{"formula": "Re on Mo's site in amorphous Mo2C", "case": "mean over sites", "xc": "r2SCAN", "remark": "not checked against measurements; a learned potential made the glass; sites were chosen for an easy hop of the host's atom", "defect-pair binding energy with a neighbouring V_Mo (positive: attractive, negative: repulsive) [eV]": 0.04, "activation barrier for a jump into an adjacent vacant Mo site [eV]": 1.22, "activation energy of the vacancy hop relative to that of Mo itself (difference in barriers minus vacancy binding) [eV]": 0.31}
{"formula": "V on Mo's site in amorphous Mo2C", "case": "mean over sites", "xc": "r2SCAN", "remark": "not checked against measurements; a learned potential made the glass; sites were chosen for an easy hop of the host's atom", "defect-pair binding energy with a neighbouring V_Mo (positive: attractive, negative: repulsive) [eV]": -0.13, "activation barrier for a jump into an adjacent vacant Mo site [eV]": 0.69, "activation energy of the vacancy hop relative to that of Mo itself (difference in barriers minus vacancy binding) [eV]": -0.05}